crystal  symmetry  case  method  remark  relative energy of the site with local hexagonal stacking 0.4 Å from the fault midplane on the cation-face side [eV]  relative defect energy ΔE at a hexagonal (h) site 3.1 Å from the fault mid-plane towards the anion-polar face [eV]  E_seg (cubic stacking, 4.0 Å from the fault midplane toward the cation face) [eV]  E_seg (cubic stacking, 11.1 Å from the fault midplane toward the cation face) [eV]
InAs  F-43m  Ge_In at the (111) intrinsic stacking fault, charge state +1, relative to its bulk site on the lower-energy side of the polar fault  r2SCAN (VASP)  not checked against measurements; uncertain by about 0.005 eV from the potential step across the fault  0.030  0.049  0.001  0.001